hydroxylated α-cristobalite SiO2(101) (single silanols, 4.9 OH/nm²), reaction O-SiMe2(OMe)* + H2O → O-SiMe2(OH)* + MeOH (co-reactant's ligand exchange; following O-H* + SiMe2(OMe)2 → O-SiMe2(OMe)* + MeOH; the grafted Si is bonded to one O of the surface), cell area 1.63 nm²; HSE06-D3(BJ)//r²SCAN+rVV10 with a CCSD(T) cluster correction (remark: r2SCAN+rVV10 missed its lab check on barriers; a higher saddle may lie on the way); Ea (from the adsorbed state): 1.53 eV; TS energy relative to isolated reactants: 0.76 eV; reverse activation barrier Ea,r with respect to the adsorbed products: 1.53 eV